First-principles data

1. orthorhombic FeAsO₄ (space group Pnma, #62): r2SCAN+U mass density 4.33 g/cm^3, signed distance to the hull of all other phases (positive above) 19 meV/atom; vs experimental value: FeAsO4 (monoclinic, P21/c): density = 4.32 g/cm³ (single crystal, specific gravity)
2. Na3ScBr6 (space group P21/c): HSE theoretical Eg (direct) 4.61 eV, bandgap calculated with spin–orbit coupling (SOC) 4.44 eV
3. triclinic Al₅CuTe₄S₄ (space group P1, #1): HSE theoretical Eg 2.83 eV
4. β-PbO(100), against: water: r2SCAN+rVV10 ionization potential (semilocal DFT) 5.13 eV, CBM depth below vacuum (semi-local functional) 2.75 eV
5. (H3O)NH4Ge2Cl6 (space group R3): r2SCAN+rVV10 magnetization M 0.00 μB per atom
6. monoclinic Sn₄LaSr₅O₁₄ (space group Cm, #8): r2SCAN+rVV10 mass density 6.09 g/cm^3, signed distance to the hull of all other phases (positive above) 66 meV/atom, cohesive energy of the solid 5.47 eV/atom, density of states at the Fermi level 0.05 per eV per atom
7. orthorhombic Cr₃O₅(110) (space group Cmcm, #63): r2SCAN+rVV10 workfunction 4.86 eV
8. orthorhombic Be₂ZnO₃ (space group Cmc2₁, #36): r²SCAN volume 8.2 Å³/atom
9. monoclinic MgCs₄S₃(100) (space group P2₁, #4): r2SCAN+rVV10 CBM depth below vacuum (semi-local functional) -0.13 eV, ionization potential (semilocal DFT) 2.72 eV
10. ilmenite-type ZnGeO3 (space group R-3): r²SCAN ΔHf -1.75 eV/atom
11. MgScCrS4 (space group Imma): r²SCAN bulk modulus B 80 GPa
12. trigonal Cd₂Ca₇Se₃S₆(0001) (space group P3̄m1, #164): r2SCAN+rVV10 γ_surf 0.75 J/m²